First-principles data

| Compound | System | Functional | Remark | Result |
|---|---|---|---|---|
| dissociation step Mo(CO)2(a) → Mo(CO)(a) + CO(a) on the Si-terminated (10-11) slab of hexagonal MoSi2 | - | harmonic transition-state theory on rev-vdW-DF2 | this method missed its lab check on barriers; only an estimate, as no saddle converged | log10 of the reverse reaction rate per site in s⁻¹ at unit coverages and 300 °C 10.3 |
| Al(CH2CHCH2)(C2H5)2* fragmentation step giving Al(CH2CHCH2)(C2H5)* + C2H5* on a CoAl(110) slab with an Al/Co mixed termination | - | harmonic transition-state theory on r2SCAN+rVV10//rev-vdW-DF2 | the same calculation in rev-vdW-DF2 missed its lab check on barriers; close to its periodic image, so may depend on the cell's size; the barrier may be far too high, as the path may not begin at the reactant's lowest pose; the path may not begin at the reactant's pose; the slab's lower magnetic state isn't used | log10 of the reverse reaction rate per site in s⁻¹ at unit coverages and 300 °C 5.4; base-10 logarithm of the reactive sticking coefficient at 300 °C 0.0 |
| the reaction Al(CH3)3Cl* + TaCl4* → Al(CH3)2Cl* + Ta(CH3)Cl4* on Al-terminated Al3Ta(110) | - | harmonic transition-state theory on RPBE//rev-vdW-DF2 | - | log10 of the reverse reaction rate per site in s⁻¹ at unit coverages and 300 °C 4.3 |
| decomposition of surface-bound RuO2 to surface-bound RuO and O on Ru(0001) with 3.9 coadsorbed C atoms per nm² | 1.02 nm² surface supercell | harmonic transition-state theory on rev-vdW-DF2 | this method missed its lab check on clean surfaces' barriers; the layer rearranges into a higher form than its reference, and a lower one may exist; the search may have missed a lower arrangement of the layer | log10 of the reverse reaction rate per site in s⁻¹ at unit coverages and 300 °C 9.1 |